Compound, Space group, System, Method, Remark, Result
Co3Ru5, P3m1, "(11-20) slab, 6.6-Å-thick slab", HSE06 hybrid DFT, "doubtful: the cells may be in different spin or electronic states, so their differences needn't come from the stated change", electronic DOS in a window of about ±0.2 eV centered on the Fermi energy 0.487 states/eV per atom; degree of spin polarisation around EF -15.45 %; largest local spin magnetic moment μ_spin 2.213 μ_B
Mg4AgIn5, P4/mmm, "(110) surface, 4.5 Å film", DFT-LDA, doubtful, electronic DOS in a window of about ±0.2 eV centered on the Fermi energy 0.475 states/eV per atom
Ga3Nb4V, I4/mcm, "(101) slab, 8.9-Å-thick slab", r2SCAN meta-GGA, -, electronic DOS in a window of about ±0.2 eV centered on the Fermi energy 0.881 states/eV per atom
GaSc2Sn3, -, "(001) thin film, film thickness ~8 Å, plane indexed on the ordered lattice, Zn replacing the outermost Sn atoms", DFT (PBEsol), doubtful, electronic DOS in a window of about ±0.2 eV centered on the Fermi energy 0.982 states/eV per atom
AsBaGe, P-6m2, "(11-20) slab, 9.2-Å-thick slab", DFT (PBEsol), -, electronic DOS in a window of about ±0.2 eV centered on the Fermi energy 0.363 states/eV per atom
AlRhRuTi, F-43m, "(110) slab, 4.3-Å-thick slab", r2SCAN meta-GGA, -, electronic DOS in a window of about ±0.2 eV centered on the Fermi energy 0.640 states/eV per atom
C3TaVW, P3m1, "(11-20) slab, 6.1-Å-thick slab", DFT (PBEsol), -, electronic DOS in a window of about ±0.2 eV centered on the Fermi energy 0.567 states/eV per atom
GaLa6Sn2, P-62m, -, OFR2, -, electronic DOS in a window of about ±0.2 eV centered on the Fermi energy 1.082 states/eV per atom
La2SbSe, R-3m, "(11-20) slab, 4.4-Å-thick slab", TM, doubtful, electronic DOS in a window of about ±0.2 eV centered on the Fermi energy 0.740 states/eV per atom
CoHf2N2, I4/mmm, "(001) slab, 5.8-Å-thick slab", DFT-LDA, -, electronic DOS in a window of about ±0.2 eV centered on the Fermi energy 0.538 states/eV per atom; largest local spin magnetic moment μ_spin 0.388 μ_B
Co4Ni, I4/m, "(110) surface, 3.9 Å film", DFT (PBEsol), -, electronic DOS in a window of about ±0.2 eV centered on the Fermi energy 1.277 states/eV per atom; degree of spin polarisation around EF -74.78 %; largest local spin magnetic moment μ_spin 1.918 μ_B
Mo2N4TiV, P3m1, -, HSEsol+SOC, -, electronic DOS in a window of about ±0.2 eV centered on the Fermi energy 0.360 states/eV per atom
Ta2NbMo3, P4/mmm, -, TASK, -, electronic DOS in a window of about ±0.2 eV centered on the Fermi energy 0.616 states/eV per atom
AuCu, Pm-3m, "(110) surface, 6.5 Å film", r2SCAN+SOC, doubtful, electronic DOS in a window of about ±0.2 eV centered on the Fermi energy 0.290 states/eV per atom
AgBa2, -, "(100) thin film, ~12 Å thick, outermost Ag replaced by Cu", DFT (PBEsol), -, electronic DOS in a window of about ±0.2 eV centered on the Fermi energy 1.036 states/eV per atom
Ge2La3Pt4, C2/m, -, BEEF-vdW, -, electronic DOS in a window of about ±0.2 eV centered on the Fermi energy 0.665 states/eV per atom
CO5Ti4, C2/m, "(100) slab, 6.1-Å-thick slab", LDA+U, doubtful, electronic DOS in a window of about ±0.2 eV centered on the Fermi energy 0.320 states/eV per atom
CoFe3Mn, Imm2, "(110) slab, 6.0-Å-thick slab", DFT (PBEsol), doubtful, electronic DOS in a window of about ±0.2 eV centered on the Fermi energy 1.331 states/eV per atom; degree of spin polarisation around EF -9.31 %; largest local spin magnetic moment μ_spin 2.448 μ_B
Pt2Rh2Ti3, C2/m, -, SG4, -, electronic DOS in a window of about ±0.2 eV centered on the Fermi energy 0.801 states/eV per atom
RhRu4Sc5, P4/mmm, -, optB88-vdW, -, electronic DOS in a window of about ±0.2 eV centered on the Fermi energy 0.727 states/eV per atom
AlPt5, P4/mmm, "(101) slab, 10.8-Å-thick slab", rev-vdW-DF2, -, electronic DOS in a window of about ±0.2 eV centered on the Fermi energy 0.952 states/eV per atom
CoPd, R-3m, "(10-11) slab, 9.1-Å-thick slab", HSE06 hybrid DFT, "doubtful: the cells may be in different spin or electronic states, so their differences needn't come from the stated change", electronic DOS in a window of about ±0.2 eV centered on the Fermi energy 0.254 states/eV per atom; degree of spin polarisation around EF -10.70 %; largest local spin magnetic moment μ_spin 2.294 μ_B
FePd2Zn, P4/mmm, "(110) slab, 7.8-Å-thick slab", WC, -, electronic DOS in a window of about ±0.2 eV centered on the Fermi energy 0.649 states/eV per atom; degree of spin polarisation around EF -61.37 %; largest local spin magnetic moment μ_spin 3.261 μ_B
AgIn4, I4/m, -, r2SCAN meta-GGA, -, electronic DOS in a window of about ±0.2 eV centered on the Fermi energy 0.434 states/eV per atom